BF3 adsorbed on bare Ti(0001), coverage 0.84 per nm², intact by r2SCAN+rVV10 (remark: the slab's magnetism is unchecked; the slab's magnetism is probably much exaggerated; at best metastable, as a reacted form is lower in r2SCAN+rVV10) → minimum B-Ti distance between adsorbate B and surface Ti 2.40 angstrom, minimum F-Ti distance between adsorbate F and surface Ti 2.20 angstrom, largest change in boron-fluorine bond length on adsorption 0.108 angstrom